We ran EAM (force field) on CuNiCo$_2$ [P2$_1$/m] and found that its atomic volume is 11.2 Å3/atom.
We ran r2SCAN on Hf$_2$Pb$_3$S$_7$ [I4/mmm] and found that its atomic volume is 24.8 Å3/atom.
We ran rev-vdW-DF2 on Pb$_3$Te$_4$ [R-3m] and found that its atomic volume is 34.3 Å3/atom.
When C$_{10}$H$_{10}$Fe [P2$_1$/c] (at 1 GPa) is calculated with r2SCAN+D3(BJ), the atomic volume is 8.2 Å3/atom.